When C substituting for N (site 1 of 4) in GaAl4BN6 (space group P3) (1 in 18) is calculated with GGA-PBEsol, the computed largest Eg near the Fermi energy is 2.999 eV and the computed HOMO-LUMO gap is 0.000 eV.
When InAl2As3 (indium aluminum arsenide) (space group #31) is calculated with r²SCAN, the a-axis lattice constant is 4.108 angstrom, the b lattice parameter is 12.38 angstrom and the c-axis length is 5.804 angstrom.